First-principles data

* baddeleyite-type hafnium dioxide, Nb–C complex (Nb$_{Hf}$–C$_{O}$), charge 0, spin 1/2, on the O site with 4 Hf at a mean 2.20 Å, about C1 symmetry, nucleus: O with 3 Hf at 2.12 to 2.26 Å and 1 Nb at 2.30 Å, 2.61 Å from the atom with the most spin: r²SCAN on HSE06 geometries (remark: this charge is never the stable one; in a test radical the isotropic part was over 25% off the all-electron value) isotropic hyperfine interaction with the oxygen-17 nucleus -17.6 MHz, ¹⁷O dipolar hyperfine coupling T (A∥ = a$_{iso}$ + 2T) -5.17 MHz
* one Ca atom on free-standing monolayer 1H-WSe2 with a vacancy of one W and three of its Se neighbours (cut from the upper face), where it lands from above, in a periodic sheet of 77 atoms: HSE06+rVV10 on r²SCAN+rVV10 geometries HOMO energy referenced to vacuum at the atom-bearing face -5.21 eV, absolute LUMO level on the vacuum scale, atom side -4.34 eV
* a-SiO$_2$ (4.1 Si-CH$_3$/nm²), F atom (bonded to Si of the surface) of adsorbed atomic F, adsorbate coverage of 0.69 per nm²: PBEsol ΔSCF on r²SCAN+rVV10 geometries (remark: its lab check passed, but had no case like this; one small patch, and a learned potential made the glass; at best metastable, as a reacted form is lower) binding energy E$_b$ of the fluorine 1s level with respect to the vacuum level of the surface without adsorbates (calibrated to one measured line) 690.62 eV
* F on S's site in free-standing monolayer WS2 (2H) under 4% biaxial tension: DFT-HSE06 (remark: such sites, shapes and spins missed their lab check) total spin moment, charge state +1 0.0 μB, shortest F–W bond length, charge state +1 2.26 Å, Bader net charge on fluorine in charge state +1 -0.74 e, total spin moment, charge state 0 1 μB, shortest F–W bond length, charge state 0 2.15 Å, Bader net charge on fluorine in charge state 0 -0.75 e
* CH$_2$C* → CH$_2$* + C* on Ir(100): rev-vdW-DF2 C–C distance at the transition state (breaking bond) 1.82 Å, imaginary frequency of the transition state (magnitude, rigid slab) 502 cm⁻¹, net atomic Bader charges summed over the adsorbate in the transition state -0.56 e, ZPE(TS) − ZPE(reactant state) -0.09 eV
* amorphous GeSe, one N2 molecule, at one cell's lowest site, centred 2.87 Å from the nearest atom of the undisturbed glass, closest contact N to Ge 3.07 Å: r²SCAN on r²SCAN+rVV10 geometries (remark: not checked against measurements; a learned potential made the glass) solution energy E$_{sol}$ (gas-phase reference, negative = bound) 0.50 eV
* InGaZnO$_4$ (amorphous), reaction Ga-O + CH3OH → Ga-OCH3 + H-O of one molecule with one Ga-O bond, at a single typical bond 2.01 Å long, where the attacked gallium has 5 Ga–O bonds and the leaving oxygen has 2 O–Ga and 2 O–Zn bonds, the reacting one at 89°, 106° and 126° to the others: r²SCAN+rVV10 (remark: this method missed its lab check on reaction energies; a learned potential made the glass; other bonds change too; the search is unsure in glasses with a metal; the molecule falls apart with no barrier; includes a lasting rearrangement of the glass) reaction energy ΔE referenced to the isolated molecule and the bare glass, negative if favorable 1.32 eV
* clean In$_{0.5}$Ga$_{0.5}$As(110) slab, surface As atom (bonded to 2 In, and to O of the adsorbate; 0.2 Å above the adsorbate-free surface's top heavy atom) beside adsorbed atomic O, adsorbate coverage of 0.69 per nm²: HSE06 ΔSCF on r²SCAN+rVV10 geometries (remark: its lab check passed, but had no case like this; the alloy is an ordered stand-in; its calibration, in a metal, may not carry over; a bond of the surface opens) binding energy E$_b$ of the arsenic 3d5/2 level with respect to the vacuum level of the surface without adsorbates (calibrated to one measured line) 46.15 eV
* amorphous indium-zinc oxide (1:2 In:Zn), O atom (bonded to 4 Zn; 3.62 Å from the defect) at interstitial H (charge -1; as H on metal; nearest metals Zn at 1.7 Å, Zn at 2.0 Å, In at 2.0 Å, In at 2.8 Å and Zn at 3.3 Å): LAK on r²SCAN geometries (remark: such values missed their lab check; a learned potential made the glass; it may ionize in a larger cell; usually not the lowest form at this charge) ¹⁷O quadrupole coupling constant (C_Q) 1.91 MHz
* pristine α-Al$_2$O$_3$(0001), Cl atom (in BCl2; bonded to B, and to Al of the surface) of the adsorbed product of the step BCl3 → BCl2* + Cl*, adsorbate coverage of 0.73 per nm²: r²SCAN+rVV10 (remark: the product may have lower forms) Cl-B bond distance 1.82 Å, Cl–Al bond length to the surface 2.40 Å, height above the topmost non-hydrogen atom of the adsorbate-free surface 2.6 Å
* unsupported (101) nanosheet comprising 6 cationic layers of t-ZrO$_2$ (P42/nmc), indexed on a 3.6 × 3.6 × 5.2 Å cell, with 2 H2O taken up on each face, doped with 2 Y for Zr and 1 O vacancy per 45 Å² cell, dopants in the second cation layer: r²SCAN on r²SCAN+rVV10 geometries (remark: not checked against measurements; includes a lasting rearrangement of the host) solution energy relative to bixbyite Y$_2$O$_3$ and monoclinic ZrO$_2$ -0.245 eV per Y
* hexagonal molybdenum phosphide (MoP) (space group P$\bar{6}$m2, No. 187), V_Mo–C complex: PBEsol on rescaled r²SCAN geometries (remark: not checked against measurements) log₁₀ c$_v$ for 50% C trapping at 100 °C (c$_v$ in vacancies per host atom) -22.8, log₁₀ c$_v$ for 50% C trapping at 400 °C (c$_v$ in vacancies per host atom) -12.7, log₁₀ c$_v$ for 50% C trapping at 800 °C (c$_v$ in vacancies per host atom) -8.1
* AlN(10$\bar{1}$0) with all outermost Al and N atoms singly capped by F and H respectively, etch step *NH + HI(g) → I (on 1 Al) + *NH-H (HI splitting its H-I bond), 0.93 nm² surface cell: r²SCAN+rVV10 (remark: not checked against measurements) adsorption energy of the pre-reaction complex (negative if exothermic) -0.42 eV, product energy minus the sum of the isolated reactant energies 1.85 eV
* ML TiOBr$_2$ (structure type: NbOI$_2$), after relaxation of an initially polar structure: HSE06 on r²SCAN+rVV10 geometries (remark: not checked against measurements) calculated E$_{gap}$ 2.60 eV
* bare (110) surface of InP, band of the symmetric Si-C stretch of CH3 bonded to Si (one mode per cell) at the reacting site after the step SiMe3(NMe2) → SiMe3* + NMe2*, cell area 1.5 nm²: rev-vdW-DF2 (remark: the product may have lower forms) mean bond distance of the stretching bonds 1.880 Å
* clean Si(001)-(2×1) surface, band of the rock of SiH2 bonded to Cl and Ge (one mode per cell) at the reacting site after the step SiH3Cl(g) → SiH2Cl* + H* (at the two atoms of one dimer (bare Si and bare Ge)), cell area 2.4 nm²: r²SCAN+rVV10 (remark: the product may have lower forms) harmonic vibrational wavenumber ν̃ 475 cm⁻¹, harmonic freq. (deuterated, H → D) 368 cm⁻¹
* transition state for the gas-phase silylation reaction NbCl$_5$ + Si$_2$Cl$_6$ → Nb(SiCl$_3$)Cl$_4$ + SiCl$_4$, reaction path with 2S+1 = 1: ωB97X-D3(BJ) Si···Cl separation in the nascent bond 2.13 Å, MBO(Si···Cl) for the bond being formed 0.91
* a-InGaZnO (In:Ga:Zn = 1:1:2), O atom (bonded to 1 In, 1 Ga and 1 Zn; to 1 In, 1 Ga and 2 Zn without the defect; 3.16 Å from the defect) at interstitial H (charge -1; as H on metal; nearest metals Zn at 1.7 Å, Zn at 1.8 Å, Zn at 2.8 Å, Zn at 3.0 Å and In at 3.0 Å): DFT-r2SCAN (remark: not checked against measurements; a learned potential made the glass; usually not the lowest form at this charge; without the cell's charged background, about 0.2 eV higher per unit of positive charge; with the core hole its sign may differ) O 1s binding energy shift without final-state effects, relative to the O average in the defect-free film -0.82 eV, O 1s BE shift (initial state only, same atom, defective minus pristine) -0.35 eV
* orthorhombic rhodium silicide (RhSi) (space group Pnma, No. 62), chromium impurity atoms dissolved, chemical-potential range limited by precipitation of the pure elements or by vacancies forming spontaneously, without other compounds as competing phases: DFT-r2SCAN (remark: this method missed its lab check; this route is in doubt) equilibrium activation energy for diffusion by the Rh vacancy mechanism, relative to its most stable site (Rh-rich limit) 6.32 eV, equilibrium activation energy for diffusion by the Rh vacancy mechanism, relative to its most stable site (Si-rich limit) 4.15 eV
* gaseous Y(SH)3, name: tris(sulfanyl)yttrium: binary-encounter-Bethe (BEB) theory on G0W0 levels//ωB97X-D3(BJ) (remark: not checked against measurements) Maxwellian electron-impact ionization rate coefficient at T$_e$ = 2 eV 8.2e-16 m³/s, Maxwellian electron-impact ionization rate coefficient at T$_e$ = 3 eV 6.1e-15 m³/s, Maxwellian electron-impact ionization rate coefficient at T$_e$ = 5 eV 3.5e-14 m³/s, Maxwellian electron-impact ionization rate coefficient at T$_e$ = 10 eV 1.5e-13 m³/s
* gas-phase dissociative electron attachment e⁻ + CoCp(CO)(NMe3) → CoCp(NMe3)⁻ (as loosely held pieces) + CO: B2GP-PLYP-D3(BJ)//ωB97X-D3(BJ) (remark: not checked against measurements; a ground state's spin is unsure; spin-contaminated) 0 K thermochemical limit for the reaction 1.19 eV
* an adatom of As on free-standing monolayer 2H-MoS2: rev-vdW-DF2 q at E$_F$ = E$_{VBM}$ + E$_g$/2 0.00 e
* a-InGaZnO (In:Ga:Zn = 1:2:1), Ga atom (bonded to 4 O; to 5 O without the defect; 2.10 Å from the defect) at an O vacancy (charge +2; the missing O was bonded to 2 Ga and 2 Zn; nearest metals Ga at 2.1 Å, Zn at 2.2 Å, Zn at 2.5 Å, Ga at 2.6 Å and Ga at 3.4 Å): DFT-r2SCAN (remark: such values missed their lab check; a learned potential made the glass) ⁷¹Ga QCC (C_Q) 22.0 MHz, quadrupolar asymmetry 0.42
* rutile germanium oxide (space group P4$_2$/mnm, No. 136), Ge-site Cu, overall spin moment 2 μB when the defect charge is -1, 1 μB when it is -2: HISS (remark: such values missed their lab check) vertical transition energy for radiative electron capture, initial charge state -1 1.30 eV, vertical electron photoionization energy of the defect in charge state -2 3.22 eV, vertical transition energy for radiative hole capture, initial charge state -2 1.82 eV, vertical valence-band-to-defect transition energy, initial charge -1 3.74 eV
* β-Si$_3$N$_4$(0001) covered with NH$_2$ (6.0 nm⁻²) and NH (6.0 nm⁻²), band of the N-H stretch of weakly hydrogen-bonded NH bonded to Hf and Si (one mode per cell) at the reacting site before the step N-Hf(NH2)(NMe2)2* + NH3 → N-Hf(NH2)2(NMe2)* + HNMe2 (earlier: Hf(NMe2)4 binds at N-H and loses NMe2 as HNMe2, then NH3 replaces the grafted group's NMe2 with NH2, releasing HNMe2), cell area 1.5 nm²: DFT-PBEsol (remark: not checked against measurements; rough, from few k-points) IR intensity per cell summed over both in-plane directions 84 km/mol
* layer of O adatoms on Si-terminated NbSi$_2$(10$\bar{1}$2), 9.8 at./nm² of O: BEEF-vdW on rescaled rev-vdW-DF2 geometries (remark: the same calculation in rev-vdW-DF2 missed its lab check on pure metals; the layer reconstructs the surface, and other reconstructions may be lower; metastable, as a structure with one of the layer's atoms under the surface lies lower) E$_{ads}$ per O atom vs. gas-phase H$_2$O − H$_2$, negative when exothermic -1.28 eV
* Mo3Si (space group Pm-3n), N migration by the interstitial mechanism, under 1 bar each of NH3 and H2, as if the solution stayed dilute and no compound formed: RPBE + harmonic transition-state theory on rescaled r²SCAN geometries and vibrations (remark: not checked against measurements) base-10 logarithm of the permeability in atoms per meter per second at 100 °C -26.8, base-10 logarithm of the permeability in atoms per meter per second at 400 °C -4.2, base-10 logarithm of the permeability in atoms per meter per second at 800 °C 6.5
* a regular Si-Si bond with added Cl near the interface of nitrided SiO2 on Si(001), 1.2 Å into the Si from interface 1: DFT-r2SCAN (remark: one site in one model; not checked against measurements) energy change on passivation, with atoms exchanged with Cl$_2$ molecules and the Fermi level at the centre of the silicon band gap (negative if energy is released) -0.66 eV, energy change on passivation by HCl, giving off 1/2 H$_2$, with the Fermi level at the centre of the silicon band gap (negative if energy is released) 0.31 eV
* orthorhombic HfO2(100) on amorphous Al2O3, model's 8 O atoms bonded to two Al and one Hf in the amorphous Al2O3 in a stack: PBEsol on HSE06 geometries (remark: atoms' shifts narrowly missed their lab check; one small model of the interface) mean initial-state O 1s binding energy shift relative to the average in the amorphous Al$_2$O$_3$ interior -0.09 eV, minimum O 1s binding energy shift without final-state screening, measured from the average line inside the amorphous Al$_2$O$_3$ -0.54 eV, maximum initial-state O 1s core-level shift relative to the mean line inside the amorphous Al$_2$O$_3$ 0.26 eV
* the reaction SiH2Cl2* → SiHCl2* + H* on Si-terminated IrSi(011) (axes b < a < c) precovered with 19.1 Ir per nm², 1.57 nm² cell: harmonic transition-state theory on r²SCAN+rVV10//rev-vdW-DF2 (remark: the same calculation in rev-vdW-DF2 missed its lab check on clean surfaces' barriers; the surface itself rearranges; it may split as it lands; the saddle is mainly another motion than the bond's breaking) log10 of the forward rate constant in s⁻¹ at 200 °C 11.6, log10 of the forward rate constant in s⁻¹ at 300 °C 11.7, log10 of the forward rate constant in s⁻¹ at 400 °C 11.8
* Si_2O≡Si• dangling bond with added OH, near the HfSiO$_4$/Si(001) interface, distance from interface 2 0.6 Å, within Si, underside (001) face adjoining HfSiO$_4$: DFT-r2SCAN (remark: one site in one model; this method missed its lab check) oxygen-hydrogen bond length, charge state 0 0.973 Å, harmonic ν(O-H) at charge state 0 3501 cm⁻¹, anharmonic O-H stretch LVM frequency, charge state 0 3228 cm⁻¹, harmonic O–deuterium stretch wavenumber, q = 0 2549 cm⁻¹, anharmonic O-D stretch wavenumber at charge state 0 2404 cm⁻¹
* a-In$_2$O$_3$, O atom (of a hydroxyl; neighbours In at 2.15 Å (which has 6 O), In at 2.25 Å (6 O), In at 2.27 Å (6 O); H at 0.992 Å; 0.99 Å from the defect) at interstitial H (charge +1; as a hydroxyl; nearest metals In at 2.6 Å, In at 2.6 Å, In at 2.6 Å, In at 2.7 Å and In at 2.8 Å): LAK ΔSCF on r²SCAN geometries (remark: a learned potential made the glass; without the cell's charged background, about 0.2 eV higher per unit of positive charge) O 1s core-level binding energy shift relative to the O average in the defect-free film 2.08 eV